{"formula": "B3 magnesium telluride", "xc": "r2SCAN meta-GGA", "theoretical density [g cm⁻³]": 3.73, "formation energy with respect to competing phases [meV atom⁻¹]": -525, "energy of cohesion [eV/atom]": 3.05, "experimental value": "MgTe (phase not stated): cohesive energy = 2.86 eV per atom (four-coordinate structure); MgTe (wurtzite, P63mc): density = 3.86 g/cm³ (calculated (X-ray) density)"}
{"formula": "palladium rhodium telluride (Pd5RhTe4)", "sg": "C2", "xc": "DFT (PBEsol)", "theoretical density [g cm⁻³]": 9.27, "formation energy with respect to competing phases [meV atom⁻¹]": 32, "N(E_F) [per eV per atom]": 0.38}
{"formula": "BaCu2SiTe2Se2", "sg": "P3121", "xc": "r2SCAN+rVV10", "theoretical density [g cm⁻³]": 5.49, "energy of cohesion [eV/atom]": 3.95}
{"formula": "BeF2 (beryllium fluoride)", "sg": "Cmcm", "xc": "r2SCAN meta-GGA", "theoretical density [g cm⁻³]": 2.53, "formation energy with respect to competing phases [meV atom⁻¹]": 45, "energy of cohesion [eV/atom]": 5.31, "experimental value": "BeF2 (amorphous, glass): density = 1.982 g/cm³; BeF2 (phase not stated): cohesive energy = 1502 kJ/mol (atomization energy of the solid, per formula unit)"}
{"formula": "Na2C13(BH4)", "sg": "P3", "xc": "optB86b-vdW", "theoretical density [g cm⁻³]": 1.91, "formation energy with respect to competing phases [meV atom⁻¹]": 18, "N(E_F) [per eV per atom]": 0.07}
{"formula": "lanthanum yttrium aluminum oxide (La3Y2Al3O12)", "sg": "Ia-3d", "xc": "DFT (PBEsol)", "theoretical density [g cm⁻³]": 5.35, "formation energy with respect to competing phases [meV atom⁻¹]": 64}
{"formula": "Zr15O29(TeO3)", "sg": "P1", "xc": "r2SCAN meta-GGA", "theoretical density [g cm⁻³]": 5.82, "energy of cohesion [eV/atom]": 7.28}
{"formula": "Co4Ga3Al intermetallic", "sg": "I4/mmm", "xc": "r2SCAN meta-GGA", "theoretical density [g cm⁻³]": 8.47, "formation energy with respect to competing phases [meV atom⁻¹]": 0, "energy of cohesion [eV/atom]": 4.15, "N(E_F) [per eV per atom]": 0.30}
{"formula": "zirconium carbide (Zr27C26)", "sg": "Fm-3m", "xc": "r2SCAN meta-GGA", "theoretical density [g cm⁻³]": 6.52, "formation energy with respect to competing phases [meV atom⁻¹]": -1, "energy of cohesion [eV/atom]": 7.63, "N(E_F) [per eV per atom]": 0.16}
{"formula": "cadmium aluminum telluride (Cd2Al6Te11)", "sg": "C2", "xc": "r2SCAN+rVV10", "theoretical density [g cm⁻³]": 4.90, "formation energy with respect to competing phases [meV atom⁻¹]": 8, "energy of cohesion [eV/atom]": 3.31}
{"formula": "cesium platinum oxide (CsPt3O6)", "sg": "Cmcm", "xc": "r2SCAN meta-GGA", "theoretical density [g cm⁻³]": 7.58, "formation energy with respect to competing phases [meV atom⁻¹]": 25, "energy of cohesion [eV/atom]": 4.25}
{"formula": "radium sulfide (Ra2S)", "sg": "P-3m1", "xc": "r2SCAN+D4", "theoretical density [g cm⁻³]": 5.43, "formation energy with respect to competing phases [meV atom⁻¹]": 145, "N(E_F) [per eV per atom]": 0.83}
{"formula": "AgSbSe2 (silver antimony selenide)", "sg": "R-3m", "xc": "r2SCAN+rVV10", "theoretical density [g cm⁻³]": 6.87, "formation energy with respect to competing phases [meV atom⁻¹]": 11, "energy of cohesion [eV/atom]": 3.06, "N(E_F) [per eV per atom]": 0.01, "experimental value": "density = 6.6 g/cm³ (rhombohedral)"}
{"formula": "potassium molybdenum oxide (KMo2O5)", "sg": "P-1", "xc": "r2SCANh", "theoretical density [g cm⁻³]": 5.05, "formation energy with respect to competing phases [meV atom⁻¹]": 137}
{"formula": "Bi4Cu4O4S5", "sg": "I4/mmm", "xc": "r2SCAN+rVV10", "theoretical density [g cm⁻³]": 7.66, "formation energy with respect to competing phases [meV atom⁻¹]": 58, "energy of cohesion [eV/atom]": 3.87, "N(E_F) [per eV per atom]": 0.34}
{"formula": "cubic pyrochlore terbium pyrogermanate", "xc": "r2SCAN meta-GGA", "theoretical density [g cm⁻³]": 7.77, "formation energy with respect to competing phases [meV atom⁻¹]": -40}
{"formula": "zinc rhodium oxide (Zn2Rh3O8)", "sg": "R-3m", "xc": "r2SCAN meta-GGA", "theoretical density [g cm⁻³]": 6.39, "formation energy with respect to competing phases [meV atom⁻¹]": 113, "energy of cohesion [eV/atom]": 4.28}
{"formula": "tantalum molybdenum sulfide (Ta3MoS8)", "sg": "Pma2", "xc": "r2SCAN+rVV10", "theoretical density [g cm⁻³]": 6.36, "formation energy with respect to competing phases [meV atom⁻¹]": 45, "energy of cohesion [eV/atom]": 5.75, "N(E_F) [per eV per atom]": 0.21}
{"formula": "Y4ON3", "sg": "R-3m", "xc": "r2SCAN+rVV10", "theoretical density [g cm⁻³]": 5.99, "formation energy with respect to competing phases [meV atom⁻¹]": 12, "energy of cohesion [eV/atom]": 6.70, "N(E_F) [per eV per atom]": 0.16}
{"formula": "bismuth niobium oxide (Bi5Nb2O12)", "sg": "C2/m", "xc": "r2SCAN meta-GGA", "theoretical density [g cm⁻³]": 8.32, "formation energy with respect to competing phases [meV atom⁻¹]": 111, "energy of cohesion [eV/atom]": 4.87}
{"formula": "MgSiP2 (magnesium silicon phosphide)", "sg": "Pna21", "xc": "r2SCAN+rVV10", "theoretical density [g cm⁻³]": 2.28, "formation energy with respect to competing phases [meV atom⁻¹]": -74, "energy of cohesion [eV/atom]": 3.96, "experimental value": "MgSiP2 (chalcopyrite, I-42d): density = 2.296 g/cm³ (X-ray)"}
{"formula": "KTi6Ru6Al2Bi2", "sg": "Pmm2", "xc": "r2SCAN meta-GGA", "theoretical density [g cm⁻³]": 7.48, "formation energy with respect to competing phases [meV atom⁻¹]": 57, "energy of cohesion [eV/atom]": 5.29, "N(E_F) [per eV per atom]": 0.40}
{"formula": "GeSi6C7", "sg": "P63", "xc": "r2SCAN meta-GGA", "theoretical density [g cm⁻³]": 3.66, "formation energy with respect to competing phases [meV atom⁻¹]": 59, "energy of cohesion [eV/atom]": 6.28}
{"formula": "rubidium molybdenum mercury antimonide (RbMo2HgSb5)", "sg": "I4/mcm", "xc": "r2SCAN meta-GGA", "theoretical density [g cm⁻³]": 7.00, "energy of cohesion [eV/atom]": 2.78, "N(E_F) [per eV per atom]": 0.387}